Calculated properties

SiH3SiH2SiH2 adsorbed on Si-terminated CoSi2(111) precovered with 1.8 PF3 per nm², 1.12 nm² cell / rev-vdW-DF2 (remark: this method missed its lab check on clean surfaces; a pose with a barely broken bond is lower; an adsorbed state may be short-lived) / ΔΔE_ads vs. clean surface (positive = weaker binding): 0.06 eV